Calculated properties

Li9Mn4Ti3O16 (space group P-1) was studied in DFT (r2SCAN) (remark: the magnetic order is undecided), where its largest local moment equals 3.64 μ_B, its μ0M equals 0.32 T, its absolute DOS spin polarization at EF equals 29 % and its E(lowest non-FM order) − E(FM) equals -31 meV per magnetic atom.